Computed values

DFT (r2SCAN) gives Se1 V1 (space group #194) (remark: not the ground state) a density of states within about 0.4 eV of the Fermi level of 0.189 states/eV per atom, a spin polarisation near the Fermi level of 50.39 % and a largest spin moment on one atom of 2.655 μB.

TM gives Fe1 In2 Se4 (space group #121) a density of states within about 0.4 eV of the Fermi level of 0.202 states/eV per atom, a spin polarisation near the Fermi level of -87.98 % and a largest spin moment on one atom of 3.239 μB.

DFT (PBEsol) predicts that Al4 Np1 (space group #15) (remark: not the ground state) has a density of states within about 0.4 eV of the Fermi level of 1.461 states/eV per atom, a spin polarisation near the Fermi level of 68.15 % and a largest spin moment on one atom of 3.454 μB.

hybrid DFT (HSE06) gives a zinc-on-platinum substitution (ZnPt) in fluorite-type PtSn₂ (on 1 of 8 sublattice sites) (remark: doubtful) a density of states within about 0.4 eV of the Fermi level of 0.315 states/eV per atom.

DFT-LDA gives an aluminum-on-tin substitution (AlSn) in Ca6 N1 S1 Sn2 (space group #225) (on 1 of 8 sublattice sites) a density of states within about 0.4 eV of the Fermi level of 0.493 states/eV per atom.

TM predicts that a hafnium-on-titanium substitution (HfTi) (14-fold site) in Sn7 Ti10 (space group #162) (on 1 of 20 sublattice sites) has a density of states within about 0.4 eV of the Fermi level of 0.869 states/eV per atom.

DFT-LDA predicts that Cu3 Ir1 Rh3 (space group #176) has a density of states within about 0.4 eV of the Fermi level of 1.042 states/eV per atom.

hybrid DFT (HSE06) predicts that a copper-on-zinc substitution (CuZn) in La2 Rh3 Zn1 (space group #166) (on 1 of 4 sublattice sites) has a density of states within about 0.4 eV of the Fermi level of 0.364 states/eV per atom.

SOGGA predicts that beta-SrSi₂ (space group #141) has a density of states within about 0.4 eV of the Fermi level of 0.302 states/eV per atom.

HSE12 gives an arsenic-on-tellurium substitution (AsTe) in Cu2 Se3 Sn1 Te1 Zn1 (space group #8) (on 1 of 4 sublattice sites) a density of states within about 0.4 eV of the Fermi level of 0.178 states/eV per atom.

DFT (r2SCAN) predicts that a neutral platinum vacancy (VPt) (next to 2 Al and 10 Pt) in Al1 Pt7 (space group #225) (supercell of 32 atoms) has a density of states within about 0.4 eV of the Fermi level of 0.921 states/eV per atom.

r²SCAN+rVV10 predicts that N1 Zn3 Zr3 (space group #227) has a density of states within about 0.4 eV of the Fermi level of 0.596 states/eV per atom.

vdW-DF-cx gives Au1 Ca2 Pt1 (space group #225) a density of states within about 0.4 eV of the Fermi level of 0.457 states/eV per atom.

hybrid DFT (HSE06) predicts that a neutral calcium vacancy (VCa) in Ca2 Pt4 Sc1 Si3 (space group #21) (supercell of 30 atoms) (remark: doubtful: the average over energy may be far from the value at the Fermi level itself, and can even change the other way) has a density of states within about 0.4 eV of the Fermi level of 0.427 states/eV per atom.

When Mn1 Pd3 (long-period Cu3Au-type superlattice, I4/mmm) is measured, the ordered moment is 4.1 μB (powder, for Mn, neutron diffraction). DFT (PBEsol) predicts that Mn1 Pd3 (space group #194) has a density of states within about 0.4 eV of the Fermi level of 1.054 states/eV per atom, a spin polarisation near the Fermi level of 13.66 % and a largest spin moment on one atom of 3.941 μB.

DFT (r2SCAN) predicts that Nb substituting for W (site 2 of 4) in W4Ni3 (space group P1) (1 in 16) has a density of states within about 0.4 eV of the Fermi level of 0.884 states/eV per atom.

DFT (PBEsol) gives a silicon-on-carbon substitution (SiC) in C1 Te2 Y4 (space group #2) (on 1 of 5 sublattice sites) a density of states within about 0.4 eV of the Fermi level of 0.662 states/eV per atom.

DFT-LDA predicts that Al4 Ni1 Pt2 Ru1 (space group #139) has a density of states within about 0.4 eV of the Fermi level of 0.344 states/eV per atom.

HISS gives a lead-on-antimony substitution (PbSb) in P3 Pd4 Sb1 Sr2 (space group #115) (on 1 of 4 sublattice sites) a density of states within about 0.4 eV of the Fermi level of 0.378 states/eV per atom.

DFT (PBEsol) gives a neutral Ga interstitial in Ca2AuGa (space group Fm-3m) (32-atom cell) a density of states within about 0.4 eV of the Fermi level of 0.554 states/eV per atom.

SCAN+rVV10 gives a neutral cobalt-on-phosphorus antisite (CoP) in Co1 P1 Ta4 (space group #97) (supercell of 24 atoms) a density of states within about 0.4 eV of the Fermi level of 0.702 states/eV per atom.

DFT (r2SCAN) predicts that Al4 Cu3 Ni1 Rh4 (space group #38) has a density of states within about 0.4 eV of the Fermi level of 0.471 states/eV per atom and an energy of mixing from RhCuAl and RhNiAl in the Fmmm structure of 11.11 meV/atom.

DFT-LDA predicts that a neutral yttrium-on-tin antisite (YSn) in Co1 Sn2 Y6 (space group #157) (supercell of 27 atoms) has a density of states within about 0.4 eV of the Fermi level of 1.153 states/eV per atom.

DFT (r2SCAN) predicts that a neutral germanium vacancy (VGe) in Ge2 Rh3 (space group #164) (supercell of 30 atoms) (remark: doubtful) has a density of states within about 0.4 eV of the Fermi level of 0.422 states/eV per atom.